Crystal; Symmetry; Method; Volume [Å³ per atom]
monoclinic MgBe2S3; Cc; HSE; 16.8
tetragonal CuAlTe2; I-42d; HSE; 27.7